[DFT (r2SCAN)] K2ScTlCl6 (R3), R3 order with 80% unlike pairs: volume = 31.0 Å³/atom